DFT-HSE06 predicts that Ba4ZrTa2RuO12 (R-3m) (remark: doubtful: it includes the strain energy of another functional's geometry) has an energy relative to the composition-weighted average of Ba4ZrRu3O12 and Ba4ZrTa3O12 in their R-3m forms of -180.1 meV/atom. DFT-HSE06 predicts that Ba_Pb[0] (site 1 of 2) in BaPb2Ti3O9 (Pm) (30-atom cell, μi = μi(pure element)) (remark: doubtful: it includes the strain energy of another functional's geometry) has a defect formation energy of -4.3 eV. HSE12 gives HfTi5In6 (Immm) a theoretical band gap Eg of 0.0 eV. DFT-HSE06 gives a (010) slab of InGaAl3As5 (Cm) (film thickness 6.1 Å) a ⟨dNN⟩ of 2.458 angstrom, a vertical distance between the film's topmost and bottommost nuclei of 4.727 angstrom and a shortest interatomic contact of 2.420 angstrom.